compound & space group & system & method & remark & result \\
\hline
Ge2O3 & - & S substituting for O in a sheet, 1 in 18 & SevenNet-0 (machine-learned potential) & - & substitution energy 2.61 eV \\
(110) SrCaPtAu surface & F-43m, No. 216 & 5.1 Å film & DFT-LDA & doubtful & density of states within about 0.2 eV of the Fermi level 0.429 states/eV per atom \\
(10-10) MgGdAg surface & P-62m, No. 189 & 6.6 Å film & HSE06 hybrid DFT & not the ground state; doubtful: the cell's symmetry or starting geometry may have kept it from a lower structure & density of states within about 0.2 eV of the Fermi level 0.605 states/eV per atom; spin polarisation near the Fermi level 11.08 % \\
LaCoPdP2 & P4/nmm & - & TM & doubtful: it includes the strain energy of another functional's geometry & formation energy -1.09 eV per atom \\
(100) BaZnOS surface & Pca2_1, No. 29 & 12.5 Å film & HSE06 hybrid DFT & - & surface energy 0.35 J/m² \\
(010) Ga2Ge2O7 surface & C2/m, No. 12 & 12.8 Å film & r2SCAN meta-GGA & - & ionization potential 8.21 eV \\
Hg2Zn2S3Te & P3m1 & (11-20) surface, 6.1 Å film & DFT (PBEsol) & - & surface energy 0.19 J/m² \\
Zr2Nb & - & (100) thin film, about 8 Å thick, with Mo for the outermost Nb & HSE06 hybrid DFT & - & calculated band gap 0.00 eV \\
(100) Cs2MgBr4 surface & I4/mmm, No. 139 & 10.7 Å film & HSE06 hybrid DFT & - & surface energy 0.13 J/m² \\
SrMg2P2 & P-3m1, No. 164 & - & HSE12s & - & calculated smallest direct gap 2.944 eV \\
ordered Zr0.5Ti0.5NbN2 & P3m1, No. 156 & neutral Ti on the Zr site, 32-atom cell & TM & - & density of states within about 0.4 eV of the Fermi level 0.344 states/eV per atom \\
(10-11) BaSi2 surface & P6/mmm, No. 191 & 17.3 Å film & DFT-LDA & - & work function 3.29 eV \\
(001) NbWMo2C2 surface & P2_1, No. 4 & 12.1 Å film & HSE06 hybrid DFT & doubtful: it includes the strain energy of another functional's geometry & surface energy 3.46 J/m² \\
VGaO2 & R-3m, No. 166 & - & r²SCAN+rVV10 & - & density of states within about 0.2 eV of the Fermi level 0.618 states/eV per atom; mean Fermi velocity 2.873 10⁵ m/s \\
Ca2Bi2SbPO8 & Cm, No. 8 & - & optB88-vdW & doubtful & hole mass (harmonic mean over directions) 2.655 m_e \\
InAt3 & C2/m & - & MS-B86bl & doubtful: it includes the strain energy of another functional's geometry & formation energy -0.65 eV per atom \\
Au5Sn4 & I4/m & (001) surface, 8.1 Å film & OFR2 & doubtful: it includes the strain energy of another functional's geometry & surface energy 0.54 J/m² \\
LiLa2FeO6 & R-3, No. 148 & neutral Fe on the Li site, 40-atom cell & r2SCAN meta-GGA & not the ground state & mean outward shift of the defect site's first shell of neighbours -0.157 Å; largest shift of a host atom 0.226 Å \\
Hf2ZrCo4Si4 & Immm & neutral Si-on-Co antisite, 33-atom cell, from the pure elements & DFT (PBEsol) & - & formation energy 0.47 eV \\
Cs2TlSb & Imm2 & (100) surface, 9.2 Å film & HSE06 hybrid DFT & - & mean distance to the nearest neighbour 3.314 Å; distance between the film's outermost nuclei 9.434 Å; shortest distance between two atoms 2.787 Å \\
orthorhombic NiGe & Pnma & (100) surface, 10.6 Å film & DFT (PBEsol) & - & surface energy 2.04 J/m² \\
ZrRhPdAl & I-4m2, No. 119 & neutral Zr vacancy, 32-atom cell & r2SCAN meta-GGA & - & mean outward shift of the defect site's first shell of neighbours -0.072 Å; largest shift of a host atom 0.166 Å \\
RuMn3S6 & R-3 & - & DFT (PBEsol) & not the ground state & density of states within about 0.4 eV of the Fermi level 0.553 states/eV per atom; spin polarisation near the Fermi level -12.74 %; largest spin moment on one atom 2.308 μB \\
ordered K1.5Na0.5AuAs & Pm, No. 6 & - & HSE06 hybrid DFT & - & volume 28.5 Å³ per atom \\
wurtzstannite Cu2ZnSnS4 & - & O substituting for S (site 3 of 3), 1 in 16 & HSE06 hybrid DFT & doubtful & calculated widest gap near the Fermi level 1.238 eV \\
GaAl5As4Sb2 & P3m1, No. 156 & neutral As vacancy (site 3 of 4), 48-atom cell, from the pure elements & SCAN+rVV10 & doubtful: it includes the strain energy of another functional's geometry & formation energy 4.32 eV \\
Mg3Cu2Zn2P4 & P-3m1, No. 164 & Al substituting for Zn, 1 in 8 & r²SCAN+SOC & doubtful: it includes the strain energy of another functional's geometry & substitution energy 0.42 eV \\
Zr4FeNi & I422, No. 97 & Li substituting for Ni, 1 in 4 & DFT (PBEsol) & - & density of states within about 0.4 eV of the Fermi level 1.257 states/eV per atom \\
MnFe3Co & - & (010) film, about 8 Å thick (on the ordered crystal's own axes) & r2SCAN meta-GGA & doubtful & work function 4.89 eV \\
(001) NiCu3 surface & Pmmn, No. 59 & 12.9 Å film & r²SCAN+rVV10 & doubtful & density of states within about 0.2 eV of the Fermi level 0.411 states/eV per atom \\
(110) Tl4ZrTe4 surface & C2/m, No. 12 & 4.0 Å film & r²SCAN+rVV10 & - & ionization potential 4.41 eV \\
Li2NiIn & F-43m, No. 216 & Au substituting for Li (next to 4 Li and 4 Ni), 1 in 16 & r2SCAN meta-GGA & - & lattice constant a 6.158 Å; mean distance from the doped site to its 8 nearest neighbours 2.648 Å; change in volume per atom 0.034 % \\